Within rev-vdW-DF2, the elementary step Hf(NH<sub>2</sub>)F<sub>3</sub>* → HfF<sub>3</sub>* + NH<sub>2</sub>* on HfN(100) with mixed Hf/N termination is found to have a TS Hf···N distance (bond cleavage) of 3.46 angstrom, an imaginary frequency of the transition state (magnitude, rigid slab) of 167 cm-1, a net Bader charge of the adsorbate at the transition state of -1.09 e and a ΔZPE‡ (forward) of -0.02 eV.